Calculated properties

Calculations on HgPbTe2 (space group R-3m) with vdW-DF-cx yield a bulk modulus of 50 GPa.
Calculations on Pb4MgS4Se (space group Cm) with PET-OMat-S (machine-learned potential) yield a bulk modulus of 48 GPa.